Simulation summary

[AM05] L12 Pt₃Mg (remark: without LO-TO splitting): top optical phonon = 290 cm-1
[HISS] gamma'-molybdenum monocarbide (P6₃/mmc) (remark: without LO-TO splitting): top optical phonon = 748 cm-1